With PET-MAD-S 1.6 (machine-learned potential), we obtain for WAs2 (tungsten diarsenide) (Cmc21) (-0.5% [001] uniaxial strain) a volume of 17.1 Å³/atom.
With DFT (r2SCAN), we obtain for HgSnS (P3m1) a volume of 27.6 Å³/atom.
Calculations on Ba3Mg2Cu2Sb4 (P-3m1) with DFT (PBEsol) yield a volume of 29.5 Å³/atom.
Calculations on RhCo3Ni2Ga6 (I4/mmm) with hybrid DFT (HSE06) (remark: doubtful) yield a volume of 12.6 Å³/atom.
With DFT (PBEsol), we obtain for HfMn2Al5 (I4/mmm) a volume of 14.7 Å³/atom.
Calculations on Cd6Cu (R-3) with HSE12s yield a volume of 20.8 Å³/atom.
With PET-OMat-S (machine-learned potential), we obtain for ordered In0.4Al0.2Ga0.4P0.8As0.2 (Cm) (+2.4% [100] uniaxial strain) a volume of 23.8 Å³/atom.
With DFT (r2SCAN), we obtain for Sc4TiAsTe2 (P2/m) (remark: not the ground state) a volume of 24.1 Å³/atom.